Calculated properties

compound & symmetry & system & theory & remark & distance from the In atom to its nearest neighbour, F (charge 0) [Å] & displacement of the In atom from the lattice site (charge 0) [Å] & distance from the In atom to its nearest neighbour, F (charge -1) [Å] & displacement of the In atom from the lattice site (charge -1) [Å] & distance from the In atom to its nearest neighbour, F (charge -2) [Å] & displacement of the In atom from the lattice site (charge -2) [Å] \\
\hline
α-AlF3 & R-3c & In on Al's site & DFT-HSE06 & this charge state isn't settled & 2.01 & 0.01 & 2.16 & 0.22 & 2.19 & 0.67 \\